According to r2SCAN, a Bi_{Cd} center in wurtz-stannite Ag2CdS4Si (1 out of 4) has a net spin magnetisation per cell of 1 μ_B and a maximum site-projected spin moment of 0.341 μ_B.

According to AM05, a (110) slab of GeO4Zr (#141) (film 4.7 angstroms in thickness) has an ionization energy of 7.48 eV.

At the PBEsol+D3(BJ)-ATM level, a (010) slab of AuV (#11) (film 8.2 angstroms in thickness) shows a near-Fermi-level density of states (DOS, window half-width ≈ 0.2 eV) of 0.787 states/eV per atom.

At the SCAN0 level, a neutral Al_{As} center (site 5 of 5) in Al2As5In4P (#156) (supercell size: 36 atoms) (remark: doubtful: the moment doesn't fit the electron count, so bands are partly filled on this k-mesh) shows a net spin magnetisation per cell of 1 μ_B and a maximum site-projected spin moment of 0.092 μ_B.